hybrid DFT (HSE06) gives the (10-10) surface of Pb2CdSe2Te (space group P-3m1) (11.1 Å film) a calculated VBM–CBM gap of 1.23 eV.

r²SCAN+rVV10 gives Al2In3NP4 (space group Cm) (remark: doubtful) a reciprocal of the direction-averaged inverse hole effective mass of 0.254 m_e.